First-principles data

substitutional Sn on the Ni sublattice at the Σ9 (221)/[1-10] STGB in CsCl-type NiAl, solute on the most highly compressed Ni site, 0.74 nm² of boundary per solute atom by DFT-r2SCAN (remark: not checked against measurements) -> segregation energy from substitutional solution in the NiAl bulk (negative when the solute is bound) -1.48 eV
substitutional P on the Ni sublattice at the NiAl(110)/N-terminated wurtzite AlN(000-1) coincidence interface, substituting for Ni 1.7 Å from the interface plane, one solute atom per 0.93 nm², matched at 8:11 surface cells, rotated by 12.4°, AlN strained by 3.7% and -2.7% by DFT-r2SCAN (remark: not checked against measurements; an idealized interface, with no sites tried inside the AlN; the solute relaxes over 1 Å off that site) -> segregation energy from substitutional solution in the NiAl bulk (negative when the solute is bound) -2.29 eV
Ti_Ni substitutional defect at the NiAl(110)/Ru(0001) coincidence-lattice interface, occupying the Ni lattice site 1.3 Å from the boundary plane, 0.93 nm² of interface per impurity atom, 8:15 surface cell coincidence, in-plane misorientation 30°, Ru slab strained by -0.2% and -2.2% by DFT-r2SCAN (remark: not checked against measurements; an idealized interface, with no sites tried inside the Ru) -> segregation energy from substitutional solution in the NiAl bulk (negative when the solute is bound) -1.96 eV
Cu on Ni sites at the coincidence-matched interface of bilayer graphene with NiAl(110), one solute per 1.04 nm² of interface, 9:20 surface-cell match, rotation angle 30°, graphene under 0.8% and -1.2% in-plane strain by r2SCAN+rVV10 (remark: not checked against measurements; an idealized interface, with no sites tried inside the graphene) -> segregation energy at the most stable site, relative to a substitutional site in bulk NiAl (negative = favorable segregation) -0.38 eV